First-principles data

formula, symmetry, case, theory, remark, result
bare TiN(100) slab, -, "bis(ethylcyclopentadienyl)ruthenium adsorbed on a full inhibitor layer of thiophene (bound by thiophene → C4H3S* + ½ H2; 3.9 per nm²), 1.78 nm² supercell, gas pressure 10 Pa", transition-state theory on r2SCAN+rVV10, not checked against measurements; with estimated vibrations, "log10 of the equilibrium fractional coverage by the intact molecule, ignoring reactions (250 °C) -6.7"
amorphous In-Zn oxide (In:Zn = 1:1), -, "In atom (bonded to 6 O; 2.59 Å from the defect) at interstitial H (charge +1; as a hydroxyl; nearest metals In at 2.6 Å, Zn at 2.6 Å, In at 2.7 Å, In at 2.9 Å and In at 3.0 Å)", DFT (r2SCAN), "not checked against measurements; a learned potential made the glass; includes a lasting rearrangement of the glass; without the cell's charged background, about 0.2 eV higher per unit of positive charge; with the core hole its sign may differ", initial-state In 1s binding-energy shift (relative to its element's mean in the defect-free film) -0.19 eV; initial-state In 1s binding-energy shift (relative to the same atom without the defect) 0.07 eV
gaseous TiH3Cl, -, name: chlorotrihydridotitanium, binary-encounter-Bethe (BEB) theory on Hartree-Fock orbitals with an ωB97M-V threshold, not checked against measurements; Hartree-Fock's electronic state may differ from DFT's, peak total electron-impact ionization cross section 7.99 Å²; electron energy at the peak of the ionization cross section 70 eV
the reaction SiH2SiH2* → 2 SiH2* on Si-terminated hexagonal MoSi2(10-11), -, -, RPBE//rev-vdW-DF2, the saddle has no imaginary mode on a rigid slab, activation barrier from the adsorbed reactant 0.24 eV
amorphous InGaZnO4 (cooled at 270 K/ps), -, "Ga atom (neighbours O at 1.81, 1.87 and 1.88 Å; H at 1.62 Å; nearest metal Zn at 2.83 Å; 1.62 Å from the defect) at an O vacancy holding one H (charge 0; as H on metal; the missing O was bonded to 2 In and 1 Ga; nearest metals Ga at 1.7 Å, In at 2.3 Å, In at 3.3 Å, Ga at 3.5 Å and Zn at 3.7 Å)", DFT (r2SCAN), not checked against measurements; a learned potential made the glass; this method's Ga and In couplings were 30 to 70% too small in two measured radicals; the isotropic part lacks core polarization; this form is never the stable one in HSE06, isotropic ⁶⁹Ga hyperfine coupling 56.9 MHz; principal ⁶⁹Ga hyperfine value (smallest in size) 53.8 MHz; principal ⁶⁹Ga hyperfine value (middle in size) 54.2 MHz; principal ⁶⁹Ga hyperfine value (largest in size) 62.9 MHz
reaction BF(NH2)2(g) → BF(NH2)(g) + NH2(g), -, -, ωB97M-V//ωB97X-D3(BJ), not checked against measurements, bond dissociation energy at 0 K 5.64 eV
polar orthorhombic (Pca21) ZrO2 with Gd on 6.25% of the cation sites and compensating vacancies on 1.56% of the O sites, -, "(111) film, -2% biaxial strain, one Zr30Gd2O63 SQS", r2SCAN+rVV10, not checked against measurements; the polar phase is strongly distorted, lattice constant a 5.192 Å; lattice constant b 5.086 Å; lattice constant c 5.133 Å
gaseous ZrF4(AsH3), -, name: (arsine)tetrafluorozirconium, PBE0-D3(BJ)//ωB97X-D3(BJ), not checked against measurements, vertical ionization energy 11.26 eV; adiabatic ionization energy (the cation is in loosely held pieces) 9.51 eV; adiabatic electron affinity 0.49 eV; anion vertical detachment energy 1.46 eV
"disordered RuO2 layer on Ru(0001), with 3.8 OH per nm² (a model of ruthenium's native oxide)", -, "MoOF4 adsorbed, in-plane cell area 1.57 nm²", optB88-vdW//r2SCAN+rVV10, not checked against measurements; a structure isn't fully relaxed; its electronic state is in doubt; one patch of a glass that a learned potential made; the reference surface relaxed to a lower form, molecular adsorption energy (negative if bound) -1.96 eV
hydroxylated MgO(111) surface with 13.1 bridging OH groups per nm², -, "surface Mg atom (bonded to 5 O, and to O of the adsorbate; 1.1 Å below the adsorbate-free surface's top heavy atom; one of 3 alike) beside the adsorbed product of the step OH* + CF3COOH → O2CCF3* + H2O, coverage 1.09 × 10¹⁴ cm⁻²", HSE06 ΔSCF on r2SCAN+rVV10 geometries, "its lab check passed, but had no case like this; the product may have lower forms", core-level Mg 2p3/2 binding-energy shift (relative to the substrate's own line) 0.43 eV
"aqueous cleavage of the Si-C bond of Si(OH)3-CH2Cl (a cluster model of a low-k film, as made or after a plasma) by acid hydrolysis with H3O⁺", -, "3 additional explicit water molecules, 1 M etchant, direct pathway without adduct formation", r2SCAN-D4/SMD//B3LYP-D4, "this method missed its lab check; probably too high, as the hydronium must stay beside the bond", "Gibbs energy barrier at 25 °C (largest rise from the reactants or any minimum reached first) 179.1 kJ/mol; log10 of the Eyring rate per bond in s⁻¹ (25 °C, 1 mol/L of etchant) -18.6"
single HCl molecule on a pristine freestanding hexagonal SiO2 bilayer, -, at the saddle point for passage through the sheet, r2SCAN+rVV10, -, Cl-H bond length in the molecule 1.279 Å; widening of the opening (mean in-plane move of the nearest atoms away from the guest) 0.08 Å; largest displacement of an atom of the sheet 0.15 Å; deformation energy of the sheet 0.33 eV; net spin moment 0.00 μB
C49 HfSi2, Cmcm, -, DFT (r2SCAN), not checked against measurements, ballistic conductance per area (across the (001) plane) 0.409 ×10¹⁵ S/m²; ballistic conductance per area (across the (100) plane) 0.356 ×10¹⁵ S/m²; ballistic conductance per area (across the (010) plane) 0.221 ×10¹⁵ S/m²; ballistic conductance per area (across the (110) plane) 0.351 ×10¹⁵ S/m²; ballistic conductance per area (across the (101) plane) 0.379 ×10¹⁵ S/m²; ballistic conductance per area (across the (011) plane) 0.402 ×10¹⁵ S/m²
the gas-phase dissociative electron attachment e⁻ + SnMe3(CH2tBu) → SnMe2(CH2tBu)⁻ + CH3, -, -, B2GP-PLYP-D3(BJ)//ωB97X-D3(BJ), not checked against measurements, thermochemical threshold energy at 0 K 1.25 eV
C54 TiSi2(001) / 15.4 O atoms per nm² / bcc Mo(110) junction, -, "written from lowest layer to highest, supercell of 4:11 surface cells, strained by no more than 2%, each crystal's close-packed rows at 13° to those just beneath, a-axis shortest, c-axis longest", PBEsol + Landauer transport, the same calculation in r2SCAN missed its lab check on sharp joins of pure metals; an idealized interface; a lower structure may exist, specific resistance 6.98 fΩ m²; mean electron reflection probability (incident from the lower TiSi2) 77.4 %; mean electron reflection probability (incident from the upper Mo) 89.9 %; Landauer conductance per area 0.1199 ×10¹⁵ S/m²
cassiterite (stannic oxide), -, "Cu substituting for Sn, charge-state-specific ground-state geometry", DD-r2SCAN, the supercell may bias an open shell's anisotropy; not checked against measurements, "lowest principal value of the elastic dipole (positive if it expands the crystal) (charge +1, Fermi level at the valence band top) -11.9 eV; middle principal value of the elastic dipole (positive if it expands the crystal) (charge +1, Fermi level at the valence band top) -6.4 eV; highest principal value of the elastic dipole (positive if it expands the crystal) (charge +1, Fermi level at the valence band top) 6.5 eV"